Simulation summary

PET-MAD-S 1.6 (machine-learned potential) gives CGeSi$_2$ in Pmn2$_1$ (-0.75% biaxial strain in the (001) plane) an elastic strain energy of 1.115 meV per atom and a ⟨σ$_∥$⟩ (tension positive) of -1.633 GPa. EAM (force field) predicts that CoCu$_2$Pt$_2$ in R3m (+3% uniaxial strain along [11-20], other dimensions held) has an elastic strain energy of 9.125 meV per atom and a uniaxial stress (tension positive) of 7.565 GPa. PBE+D3(BJ) predicts that As$_7$Sb in Pm (+1% biaxial strain in the (100) plane) has an elastic strain energy of 1.090 meV per atom and a ⟨σ$_∥$⟩ (tension positive) of 0.770 GPa. MEAM (force field) gives FeMn$_2$Ni in P4mm (+3% uniaxial strain along [100]) an elastic strain energy of 4.527 meV per atom and a uniaxial stress (tension positive) of 3.779 GPa. PET-OMat-S (machine-learned potential) gives GeSe$_2$Sn in R$\bar{3}$m (+3.6% shear strain between [11-20] and [1-100]) an elastic strain energy of 3.010 meV per atom and a σ$_{shear}$ of 1.067 GPa. r2SCAN gives In2Ga2SbP3 in Cmm2 (+5.4% shear strain between [100] and [010]) an elastic strain energy of 5.940 meV per atom and a σ$_{shear}$ of 1.407 GPa. PET-MAD-S 1.6 (machine-learned potential) predicts that N$_{11}$Si$_6$Y$_3$ in P4bm (-2.25% biaxial strain in the (110) plane, other dimensions held) has an elastic strain energy of 14.45 meV per atom and a ⟨σ$_∥$⟩ (tension positive) of -8.897 GPa. PET-OMat-S (machine-learned potential) gives Al$_2$InN$_4$Sc in Pm (+2.4% uniaxial strain along [010]) an elastic strain energy of 4.564 meV per atom and a uniaxial stress (tension positive) of 4.674 GPa. MACE-MPA-0 (machine-learned potential) predicts that KRbAu2 in Fm-3m (-2.4% biaxial strain in the (001) plane, other dimensions held) has an elastic strain energy of 3.701 meV per atom and a ⟨σ$_∥$⟩ (tension positive) of -0.765 GPa. GFN1-xTB (tight binding) predicts that W in Im-3m (-0.5% biaxial strain in the (110) plane) has an elastic strain energy of 1.471 meV per atom and a ⟨σ$_∥$⟩ (tension positive) of -2.821 GPa. PBE predicts that Al$_7$As$_6$P in R3m (+2.4% uniaxial strain along [0001]) has an elastic strain energy of 5.065 meV per atom and a uniaxial stress (tension positive) of 2.945 GPa. PET-OMat-S (machine-learned potential) gives CHfOSr in R3m (-0.8% biaxial strain in the (0001) plane) an elastic strain energy of 1.721 meV per atom and a ⟨σ$_∥$⟩ (tension positive) of -2.404 GPa. PET-MAD-S 1.6 (machine-learned potential) predicts that C$_3$HfMoTa in P$\bar{3}$m1 (-2.25% uniaxial strain along [11-20]) has an elastic strain energy of 5.778 meV per atom and a uniaxial stress (tension positive) of -7.346 GPa. PET-OMat-S (machine-learned potential) gives ScHfFe4 in F-43m (-1.5% biaxial strain in the (110) plane) an elastic strain energy of 4.503 meV per atom and a ⟨σ$_∥$⟩ (tension positive) of -3.384 GPa. LDA predicts that anti-CdCl2-type Cs$_2$O (+2.4% biaxial strain in the (0001) plane, other dimensions held) has an elastic strain energy of 4.379 meV per atom and a ⟨σ$_∥$⟩ (tension positive) of 0.897 GPa. vdW-DF-cx gives h-BN in P6$_3$/mmc (+2.4% biaxial strain in the (0001) plane, other dimensions held) an elastic strain energy of 32.97 meV per atom and a ⟨σ$_∥$⟩ (tension positive) of 24.19 GPa. r2SCAN gives CdHg$_2$SeTe$_2$ in P3m1 (+5.4% shear strain between [1-100] and [11-20]) an elastic strain energy of 4.491 meV per atom and a σ$_{shear}$ of 0.845 GPa. Tersoff (force field) gives GeSi$_{11}$ in C2 (+0.75% shear strain between [100] and [010]) an elastic strain energy of 0.247 meV per atom and a σ$_{shear}$ of 0.510 GPa. RPBE gives an ultrathin sheet of HfPtS$_4$ (+1.5% biaxial strain in its plane) an elastic strain energy of 3.828 meV per atom and a mean in-plane 2D stress (positive = tensile) of 1.147 N/m. revPBE+D3(BJ) predicts that rutile GeO$_2$ in P4$_2$/mnm (+2% biaxial strain in the (100) plane, other dimensions held) has an elastic strain energy of 12.42 meV per atom and a ⟨σ$_∥$⟩ (tension positive) of 10.11 GPa. PET-MAD-S 1.6 (machine-learned potential) gives calcite-type BGaO$_3$ (+2.4% biaxial strain in the (0001) plane) an elastic strain energy of 15.10 meV per atom and a ⟨σ$_∥$⟩ (tension positive) of 11.35 GPa. PBEsol predicts that Pb$_7$SeTe$_6$ in C2/m (+1.6% biaxial strain in the (001) plane, other dimensions held) has an elastic strain energy of 5.295 meV per atom and a ⟨σ$_∥$⟩ (tension positive) of 1.581 GPa. MACE-MPA-0+D3(BJ) (machine-learned potential) gives Ge$_3$N$_8$Si$_2$Sn in Pm (+0.5% biaxial strain in the (010) plane) an elastic strain energy of 0.695 meV per atom and a ⟨σ$_∥$⟩ (tension positive) of 1.755 GPa. PET-OMAD-S (machine-learned potential) predicts that cubic O$_3$SrTi in Pm$\bar{3}$m (+2.4% biaxial strain in the (110) plane, other dimensions held) has an elastic strain energy of 16.85 meV per atom and a ⟨σ$_∥$⟩ (tension positive) of 9.069 GPa. PET-MAD-S 1.6 (machine-learned potential) predicts that a sheet of SnPtSe4 (+3% biaxial strain in its plane) has an elastic strain energy of 19.54 meV per atom and a mean in-plane 2D stress (positive = tensile) of 2.373 N/m. modified Tersoff (force field) gives lonsdaleite Si (+2.4% uniaxial strain along [0001]) an elastic strain energy of 6.699 meV per atom and a uniaxial stress (tension positive) of 4.437 GPa. PET-MAD-S 1.6 (machine-learned potential) gives Co$_9$NbTi$_2$ in Cmmm (+3.6% uniaxial strain along [100], other dimensions held) an elastic strain energy of 16.61 meV per atom and a uniaxial stress (tension positive) of 12.46 GPa. PET-OMAD-S (machine-learned potential) predicts that tetragonal ordered Rb<sub>0.5</sub>K<sub>0.5</sub>Cl in P4/mmm (uniaxial strain ∥ [001]: -1.6%) has an elastic strain energy of 1.016 meV per atom and a uniaxial stress (tension positive) of -0.738 GPa. GFN1-xTB (tight binding) predicts that 14H-CSi in P3m1 (-2.4% biaxial strain in the (0001) plane) has an elastic strain energy of 20.84 meV per atom and a ⟨σ$_∥$⟩ (tension positive) of -12.77 GPa. LDA predicts that GeF2 in Pnma (+1.5% biaxial strain in the (010) plane) has an elastic strain energy of 0.872 meV per atom and a ⟨σ$_∥$⟩ (tension positive) of 0.603 GPa. rigid-ion Morse (force field) gives GeO$_4$Si in C2 (+0.75% biaxial strain in the (001) plane) an elastic strain energy of 0.712 meV per atom and a ⟨σ$_∥$⟩ (tension positive) of 0.840 GPa. PBEsol gives SSe$_2$Zn$_3$ in I$\bar{4}$m2 (-3% uniaxial strain along [001]) an elastic strain energy of 3.020 meV per atom and a uniaxial stress (tension positive) of -1.441 GPa.